Computed values

Crystal & System & Functional & Remark & Result \\
\hline
a shorted capacitor of tetragonal (P4mm) BaTiO3 (001) between V(001) electrodes & 17 cation planes thick, ending in BaO, bcc V strained to fit the film, started as one domain, polarity named as it started, planes counted from the interface that the polarization points away from & r2SCAN+rVV10 & not checked against measurements; the electrode is strained by up to 5.9%; the film split into two opposed domains, so its polarization and field are only means & density of states at the Fermi level in cation plane 13 0.011 per eV per cation; density of states at the Fermi level in cation plane 14 0.74 per eV per cation; density of states at the Fermi level in cation plane 15 0.0081 per eV per cation; density of states at the Fermi level in cation plane 16 0.58 per eV per cation; density of states at the Fermi level in cation plane 17 0.033 per eV per cation \\
short-circuited capacitor of tetragonal P4mm PbTiO$_3$(001) with Ni-terminated NiAl(001) electrodes & 16 cation planes thick, ending in TiO2 below and PbO above, CsCl-type NiAl strained to fit the film, abrupt single-domain model, polarized away from the top interface, planes counted from the interface that the polarization points away from & r2SCAN+rVV10 & not checked against measurements & density of states at the Fermi level in cation plane 13 0.0038 per eV per cation; density of states at the Fermi level in cation plane 14 0.44 per eV per cation; density of states at the Fermi level in cation plane 15 0.012 per eV per cation; density of states at the Fermi level in cation plane 16 0.30 per eV per cation \\
a shorted capacitor of tetragonal (P4mm) PbTiO3 (001) on SrO-ended SrRuO3(001) and under SrO-ended SrVO3(001) & 17 cation planes thick, ending in TiO2, cubic perovskite SrRuO3 and cubic perovskite SrVO3 strained to fit the film, abrupt single-domain model, polarized away from the top interface, planes counted from the interface that the polarization points away from & r2SCAN+rVV10 & not checked against measurements & density of states at the Fermi level in cation plane 13 0.019 per eV per cation; density of states at the Fermi level in cation plane 14 0.0015 per eV per cation; density of states at the Fermi level in cation plane 15 0.21 per eV per cation; density of states at the Fermi level in cation plane 16 0.0036 per eV per cation; density of states at the Fermi level in cation plane 17 0.17 per eV per cation \\